Calculated properties

formula, space group, case, method, remark, result
o-phase Hf₀.₅Zr₀.₅O₂(100) on an amorphous SiO₂ layer, -, O atom (bonded to 2 Si at 1.60 to 1.67 Å with an angle of 119°; 4.6 Å from the defect's centre; 1.8 Å into the amorphous SiO2 from the interface) at an O vacancy with 2 La in place of Hf and Zr beside it (charge 0; 0.8 Å into the orthorhombic Hf0.5Zr0.5O2 from the interface) in a stack, PBEsol ΔSCF on HSE06 geometries, atoms' shifts narrowly missed their lab check; one small model of the interface; the alloy is an ordered stand-in; includes a wider rearrangement of the stack; atoms move off their sites, core-level O 1s binding-energy shift (relative to the same atom without the defect) 2.24 eV; initial-state part of the O 1s shift (relative to the same atom without the defect) 1.63 eV; final-state (screening) part of the O 1s shift (relative to the same atom without the defect) 0.61 eV
bixbyite In2O3, Ia-3, "Ag on In's site, on the In site with 6 O neighbours at a mean 2.19 Å, net spin 0 μB at charge 0 and 1 μB at charge -1", DD-r²SCAN, such values missed their lab check, "relaxation energy (charge 0, from the geometry of charge -1) 0.99 eV; Huang Rhys factor (charge 0, from the geometry of charge -1) 21; effective phonon energy (charge 0, along the 0/-1 configuration coordinate) 43 meV; relaxation energy (charge -1, from the geometry of charge 0) 1.13 eV; Huang Rhys factor (charge -1, from the geometry of charge 0) 26; effective phonon energy (charge -1, along the 0/-1 configuration coordinate) 40 meV"
aqueous [Cd(C2HO4)(H2O)5]⁺, -, "octahedral, singlet, ligand bound by 1 carboxyl O, protonated at carboxyl O; ligand, in any protonation state: oxalate", B3LYP-D4/C-PCM with no outer waters, -, O-H bond length of the most positive H 0.971 Å; zero-point energy 414.9 kJ/mol; coordination number of Cd 6
"a-HfO₂ carrying 6.7 OH nm⁻², 3.3 nm⁻² of which were then replaced by Br", -, "recoil ejection of Hf from the surface, Hf kicked along the outward surface normal, bonded by 5 Hf-O and 2 Hf-Br bonds, 3.55 Å beneath the topmost atom, 1.19 nm² supercell, T = 0 K", r²SCAN molecular dynamics, "not checked against measurements; may be off, as the trajectory didn't conserve energy well; a learned potential made the glass", outward kinetic energy left to the HfBrO(OH) once it has escaped (estimated after a recoil of 22.43 eV) 0.73 eV